Computed values

| crystal | space group | theory | remark | activation barrier Ea for dissociating gaseous H2 on the surface, calculated with the RPBE functional [eV] | RPBE transition-state energy for H2 dissociation [eV] |
|---|---|---|---|---|---|
| BaSiN2 (010) surface | Cmce, no. 64 | RPBE | on (010), nearest to N | 0.12 | 0.12 |